Calculated properties

At the LDA level, Li2AgBiBr6 (#146) (+1% isotropic strain within the (0001) plane) shows an elastic strain energy of 0.672 meV per atom and a half-trace of the in-plane stress tensor (compression negative) of 0.435 GPa.
At the WC level, InGa3P2As2 (#160) (under +1.12% shear between [0001] and [1-100]) shows an elastic strain energy of 0.317 meV per atom and a shear stress σ_s of 0.393 GPa.
According to MEAM (force field), B2 PdAl (under +3.38% shear between [110] and [001]) has an elastic strain energy of 3.124 meV per atom and a shear stress σ_s of 2.244 GPa.
At the MACE-MPA-0 (machine-learned potential) level, hexagonal Mn3Ge (#194) ([0001] axis strained uniaxially by -2.25%) shows an elastic strain energy of 4.384 meV per atom and an applied uniaxial stress (σ > 0 for tension) of -5.347 GPa.
According to CHGNet 0.3.0 (machine-learned potential), SnCSi (#44) (-1.2% isotropic strain within the (001) plane) has an elastic strain energy of 1.312 meV per atom and a half-trace of the in-plane stress tensor (compression negative) of -1.038 GPa.
According to r2SCAN, In4S4TeSe (#44) (under +4.5% shear between [010] and [001]) has an elastic strain energy of 2.769 meV per atom and a shear stress σ_s of 0.621 GPa.
At the N12 level, YScN2 (#59) (+0.75% isotropic strain within the (001) plane) shows an elastic strain energy of 1.634 meV per atom and a half-trace of the in-plane stress tensor (compression negative) of 3.028 GPa.
According to CHGNet 0.3.0+D3(BJ) (machine-learned potential), 2H-SnS2 (-1.6% isotropic strain within the (10-10) plane) has an elastic strain energy of 2.006 meV per atom and a half-trace of the in-plane stress tensor (compression negative) of -1.005 GPa.